Compound, Symmetry, System, Functional, Density of states within about 0.4 eV of the Fermi energy [states/eV per atom]
LuIrAl, P-62m, "Sn substituting for Al, 16.7% Sn", PBEsol, 0.595